Calculated properties

Crystal & Space group & System & Functional & Remark & Result \\
\hline
ZrPdAgSn & F$\bar{4}$3m, no. 216 & - & PET-MAD-S 1.6 (machine-learned potential) & without LO-TO splitting & highest Γ-point phonon frequency 152 cm^-1 \\
Rb$_3$YBr$_6$ & R$\bar{3}$, no. 148 & - & DFT (LDA) & without LO-TO splitting & highest Γ-point phonon frequency 205 cm^-1 \\
Hf$_2$TaVC$_4$ & Cmmm, no. 65 & - & PET-OMat-S (machine-learned potential) & - & bulk elastic modulus 250 GPa \\
MnFe$_2$ZnN & P4/mmm, no. 123 & - & DFT (r2SCAN) & - & magnetization M 1.62 μB/atom \\
Y$_2$SeS$_2$ & C2/c, no. 15 & - & DFT (LDA) & doubtful & hole eff. mass (directional harmonic avg.) 0.908 mₑ \\
LaIrAl & P$\bar{6}$2m, no. 189 & - & WC & doubtful: it includes the strain energy of another functional's geometry & formation energy -0.78 eV per atom \\
MgHfRuPt & F$\bar{4}$3m, no. 216 & - & DFT (r2SCAN) & - & crystal density 12.81 g/cc; mean NN distance 2.759 Å; lattice constant a 6.372 Å; avg. NN distance at the Pt site (8 neighbors) 2.759 Å \\
AlB2-type NbB$_2$ & - & biaxially strained by -1.6% in the (10$\bar{1}$0) plane & hybrid DFT (HSE06) & - & volume 8.9 Å³ per atom \\
Sn$_2$Ge$_5$Si & R3m, no. 160 & - & DFT-PBEsol & - & lattice constant a 4.117 Å; length of lattice vector c 41.28 Å; crystal density 5.168 g/cc; mean NN distance 2.511 Å \\
CdSc$_4$P$_4$S & R3m, no. 160 & - & TASK & - & computed band gap 2.33 eV \\
HfGeO$_4$ & P$\bar{4}$2$_1$m, no. 113 & - & hybrid DFT (HSE06) & - & computed band gap 4.40 eV \\
Y2SiSe & P4/mmm & - & hybrid DFT (HSE06) & - & C$_{13}$ 23.07 GPa; C$_{33}$ 198.2 GPa; C$_{44}$ 38.46 GPa; polycrystalline Poisson's ratio ν (Hill average) 0.240; speed of sound (longitudinal, polycrystalline) 5.363 km/s; polycrystalline transverse sound velocity 3.136 km/s \\